Calculations on NaScGe2O6 (C2/c) with r2SCAN yield a total magnetic moment per atom of 0.00 μB per atom. Calculations on a hole in corundum In2O3 at strains of 0% and −3% with HSE with exact exchange tuned to Koopmans' condition for each design yield a self-trapping energy E_ST of 0.400 eV, a hopping barrier of 0.153 eV, an optical trap depth of 1.57 eV and a residual energy after hole removal of 0.000 eV. Calculations on Si:B ([B] = 10^20.4 cm⁻³) grown at 1200 °C with VASP (PBEsol with hybrid band edges) yield a log10 of the p-type carrier density in 1/cm³ of 20.40, an acceptor binding energy of 0.0274 eV and a chemical-potential supersaturation of 0.274 eV. Calculations on the (112) facet of LaGeSi (I4_1md, #109) with RPBE yield an adsorption energy of intact N2 (RPBE) of -0.11 eV.